Q: What does RPBE give for the P-decorated Σ9 (114)[1-10] symmetric tilt grain boundary in fcc Ir (segregant areal density 0.8 nm^-2) (remark: the same calculation in r2SCAN missed its lab check; a lower structure may exist)?
A: The minimum segregation energy over all sites, relative to the most stable bulk Ir site (negative if bound) is -2.04 eV.

Task: estimate the rev-vdW-DF2 result for SiH3SiH2SiH2 adsorbed on Si-terminated NbSi2(10-12) precovered with 9.1 Cl per nm² (1.53 nm² surface supercell) (remark: this method missed its lab check on clean surfaces; the surface itself rearranges; the layer rearranges into a higher form than its reference, and a lower one may exist; an adsorbed state may be short-lived; the layer has a lower arrangement that the search missed; the search may have missed a lower arrangement of the layer; may include a further rebuilding of the surface).
Answer: adsorption energy relative to that on the clean surface (positive = destabilized) 0.85 eV

Task: estimate the r²SCAN result for a substitutional sulfur impurity at the Σ5 (210)[001] symmetric tilt grain boundary in face-centered cubic copper (sulfur at an areal density of one atom per 0.14 nm² of interface, tensile loading normal to the interface at 0 K, transverse lattice held constant, 30-site bicrystal with a minimum width of 3.6 Å and interfaces 12 Å apart, strain based on the impurity-free bicrystal's length) (remark: less sure, as a step didn't converge; a rearranged structure's, as it gave way in part first, so it may depend much on the loading steps).
Answer: distance between the Cu-S neighbours that the load stretches most (at the highest stress) 5.60 Å, radius of the biggest void at the stress peak, to the nearest nucleus 2.6 Å and largest in-plane relative displacement of adjacent atoms at the maximum stress 2.8 Å

Q: What does binary-encounter-Bethe (BEB) theory on G0W0 levels//ωB97X-D3(BJ) give for gaseous MgH(NH2) (name: amidohydridomagnesium) (remark: not checked against measurements)?
A: The peak position of the electron-impact ionization cross section is 60 eV.

Task: estimate the HSE06 on r²SCAN+rVV10 geometries result for wurtzite ZnO alloyed with Ca at 8.33% of the cation sites ((0001) thin film, 0% epitaxial strain, one Zn44Ca4O48 SQS supercell, lowest unconstrained path found for ferroelectric switching of 48 f.u.).
Answer: theoretical bandgap (at the transition state) 2.8 eV

Q: What does r²SCAN+rVV10 give for lanthanum and phosphorus co-doped HfO2, antipolar orthorhombic phase (Pbca), at 6.25% and 6.25% of cation sites, respectively (0 GPa, Hf28La2P2O64 quasirandom supercell, single configuration)?
A: The Bader charge of La (average) is 2.18 e, the Bader charge of Hf (average) is 2.73 e, the Bader charge of P (average) is 3.86 e and the Bader charge of O (average) is -1.38 e.

Q: What does RPBE//r²SCAN+rVV10 give for the removal of one surface atom as CF4(g) on diamond(111), with one H on each top C atom, after replacing 9.1 H per nm² by F (0.88 nm² cell) (remark: not checked against measurements; an upper bound)?
A: The removal energy at the easiest site found, with any ligands taken from the surface is 6.95 eV.

Task: estimate the r²SCAN-D4/SMD//B3LYP-D4 result for the aqueous oxidation of the Ga-P bond of Ga(OH)2(H2O)-PH2 (a cluster model of GaP) by H2O2 (4 further explicit waters, etchant at 1 mol/L, multistep oxidation) (remark: this method missed its lab check; includes the metal's uptake of water; the metal may hold too few waters).
Answer: ΔGPC relative to isolated reactants (T = 25 °C) -361.1 kJ mol⁻¹

Q: What does HSE give for C on O's site next to interstitial Cu in α-quartz SiO2 in P3221 (net spin 0 μB at charge +3 and 1 μB at charge +2, in a metastable form at charge +2) (remark: the same atoms are lower as another defect; a lower electronic state was found; the pair isn't bound at some charges; an unsure charge correction; one vibration describes it poorly; such values missed their lab check)?
A: The SHR in charge state +3, from the geometry of charge state +2 is 80, the effective mode energy in charge state +3, one-dimensional +3/+2 configuration coordinate is 16 meV, the SHR in charge state +2, from the geometry of charge state +3 is 69, the effective mode energy in charge state +2, one-dimensional +3/+2 configuration coordinate is 19 meV and the emission linewidth at 0 K for electron capture by the +3 charge state is 0.56 eV.

Task: estimate the LDA on r²SCAN+rVV10 geometries result for a shorted capacitor of polar (Pca21) HfO2 (001) between Ti-ended TiN(111) electrodes (8 cation planes thick, rock-salt TiN strained to fit the film, abrupt single-domain model, polarization counted from cubic fluorite, with 1/2 O added for each outermost cation at its top interface, polarized away from the top interface) (remark: not checked against measurements).
Answer: top-interface n-type SBH change from its stoichiometric value -0.11 eV

Task: estimate the HSE06 on r²SCAN geometries result for an O atom (bonded to 4 Zn at 1.94 to 2.05 Å) in amorphous Ga-Zn oxide (Ga:Zn = 1:5) (defect-free, quenched sample 5) (remark: such values missed their lab check; a learned potential made the glass).
Answer: ¹⁷O quadrupolar coupling constant C_Q -2.44 MHz

Q: What does r²SCAN+rVV10 give for the Cr(001)/w-AlN(0001)/Cr(001) capacitor in short circuit (8 cation planes thick, bcc Cr strained to fit the film, abrupt single-domain model, planes counted from the interface that the polarization points away from) (remark: not checked against measurements)?
A: The electronic density of states D(EF) in cation layer 7 is 0.0053 per eV per cation and the electronic density of states D(EF) in cation layer 8 is 0.017 per eV per cation.

Task: estimate the r²SCAN+rVV10 result for Hf0.5Zr0.5O2 with the monoclinic P21/c structure and dual cation substitution by Al (9.38%) and V (9.38%) (0 GPa, Hf13Zr13Al3V3O64 quasirandom supercell, single configuration).
Answer: lattice parameter β of the monoclinic cell 97.9 ° and cell volume divided by the number of cation sites 33.95 Å^3

Task: estimate the r²SCAN on HSE06 geometries result for the Mn_Ga-Al_Ga associate in GaN (gallium(III) nitride) (charge -1, spin 5/2, about C1 symmetry, nucleus: Ga with 4 N at 1.90 to 1.96 Å, 3.2 Å from the atom with the most spin) (remark: the isotropic part lacks core polarization; in a test radical the isotropic part was over 25% off the all-electron value).
Answer: Fermi contact term for ⁶⁹Ga 10.1 MHz and axial hyperfine coupling constant b of ⁶⁹Ga (with A∥ = a + 2b) 0.54 MHz

Q: What does a mean-field microkinetic model on RPBE//rev-vdW-DF2 (worse than guessing on published processes) give for thermal ALD of Co on Co(0001) from CoCp(CO)2, then (CH3)2NNH2 (doses: 10 Pa for 2 s then 100 Pa for 10 s, with 5 s purges) (remark: this model missed its lab check; the model has no sink for the precursor's carbon, so any that stays limits growth; saturation is unsure, as dense layers rebuild the surface; no growth of Co, with solid C favoured; that may be false, as this functional puts deposition too far uphill; not yet steady)?
A: The net per-cycle Co growth at 400 °C is 0.020 atoms/nm².

Q: What does r²SCAN give for an O atom (bonded to 2 In and 1 Zn; 2.78 Å from the defect) at an O vacancy (charge 0; the missing O was bonded to 2 Ga and 1 Zn; nearest metals Ga at 1.5 Å, Ga at 1.7 Å, Zn at 2.1 Å, Ga at 3.2 Å and In at 3.5 Å) in amorphous InGaZnO_x (In/Ga/Zn molar ratio 10/1/1) (remark: not checked against measurements; a learned potential made the glass; it may ionize in a larger cell; with the core hole its sign may differ)?
A: The initial-state oxygen 1s core-electron binding energy minus its mean value in the film without defects is -0.58 eV and the O 1s BE shift (initial state only, same atom, defective minus pristine) is 0.19 eV.